Simulation summary

crystal & symmetry & system & method & theoretical energy band gap [eV] \\
\hline
Cd$_{6}$S$_{2}$SeTe$_{3}$ & Cm & -1% (001) biaxial strain & HSEsol & 1.09 \\